First-principles data

We ran RPBE on grain boundary diffusion of Ni along the Σ5 (310)[001] symmetric tilt grain boundary in fcc Ag (remark: the same calculation in r2SCAN missed its lab check) and found that its segregation energy relative to the most stable site in bulk Ag (negative = favourable) is -0.26 eV.